Calculated properties

compound, space group, functional, mixing energy relative to LiAsO3 and LiSbO3 in the R-3 structure [meV/atom]
AsLi2O6Sb, #146, GGA-PBEsol, 9.490